formula  space group  functional  result
IrTe5  C2/m  r²SCAN+rVV10  450 nm reflectance 57 %; 550 nm reflectance 62 %; 633 nm reflectance 62 %; 650 nm reflectance 62 %
LaIrCuAl5  Imm2  DFT (r2SCAN)  unscreened Drude plasma energy 4.48 eV; minimum Drude plasma frequency over polarization directions 4.05 eV; lowest plasmon excitation energy 14.98 eV; plasmonic FOM (−Re ε/Im ε) at 633 nm 0.01; solar absorptance of an opaque sample 40 %; luminous transmittance T_lum for a 10 nm thin film 19 %
Ti3Bi2  R-3m  DFT (r2SCAN)  plasma frequency ω_p 1.91 eV; root mean square (RMS) electron velocity on the Fermi surface 2.46 ×10⁵ m/s; interconnect figure of merit ρλ 35.1 ×10⁻¹⁶ Ω m²; lowest plasma frequency ω_p 1.35 eV; maximum Drude plasma frequency 2.14 eV; ρλ along the most favorable axis 28.8 ×10⁻¹⁶ Ω m²
magnesium chloride diammoniate  Imma  r²SCAN+rVV10  mean Bader charge on magnesium atoms 1.74 e; mean Bader charge on nitrogen atoms -1.26 e; mean Bader charge on hydrogen atoms 0.41 e; mean Bader charge on chlorine atoms -0.85 e